Calculated properties

With PBEsol, we obtain for V3Pb (P63/mmc) a lowest optical-branch frequency at the BZ center (negative for an imaginary mode) of -184.3 cm⁻¹. With MACE-MPA-0 (machine-learned potential), we obtain for hafnium titanium vanadium silicide (Hf₂TiVSi₄) (Pmm2) a lowest optical-branch frequency at the BZ center (negative for an imaginary mode) of -46.96 cm⁻¹. With PET-OMAD-S (machine-learned potential), we obtain for CHfMoP (P3m1) a lowest optical-branch frequency at the BZ center (negative for an imaginary mode) of 144.4 cm⁻¹. Calculations on Nb2HfO6 (P42/mnm) with PET-OMat-S (machine-learned potential) yield a lowest optical-branch frequency at the BZ center (negative for an imaginary mode) of -39.47 cm⁻¹. With PBE, we obtain for 2H-CuInO2 (P63/mmc) a lowest optical-branch frequency at the BZ center (negative for an imaginary mode) of 37.96 cm⁻¹. Calculations on AsB₂N (P6̄m2) (constrained to the B₂NP lattice) with vdW-DF-C09 yield a lowest optical-branch frequency at the BZ center (negative for an imaginary mode) of -420.6 cm⁻¹. Calculations on AuAgTe4 (P2/c) with PET-OMAD-S+D3(BJ) (machine-learned potential) (remark: doubtful: it relaxed to a cell whose proportions differ from the given one's by over 8%) yield a lowest optical-branch frequency at the BZ center (negative for an imaginary mode) of 45.15 cm⁻¹. Calculations on ordered LiCl₀.₈Br₀.₂ (I4/mmm) (at 16 gigapascals) with PBE+D3(BJ) yield a lowest optical-branch frequency at the BZ center (negative for an imaginary mode) of 81.82 cm⁻¹. With PET-OMat-S (machine-learned potential), we obtain for intermetallic CoPd₂Fe (P4/mmm) a lowest optical-branch frequency at the BZ center (negative for an imaginary mode) of 117.3 cm⁻¹. With PET-OMat-S+D3(BJ) (machine-learned potential), we obtain for B₃Ga₂N₄P (Imm2) a lowest optical-branch frequency at the BZ center (negative for an imaginary mode) of 147.8 cm⁻¹. Calculations on NiCuAl2 (P4/mmm) (+1.5% biaxial strain in the (001) plane) with PBE yield a lowest optical-branch frequency at the BZ center (negative for an imaginary mode) of 142.5 cm⁻¹. Calculations on ordered Mg₀.₁₂₅Zn₀.₈₇₅S (Pm) with SevenNet-l3i5 (machine-learned potential) yield a lowest optical-branch frequency at the BZ center (negative for an imaginary mode) of 53.73 cm⁻¹.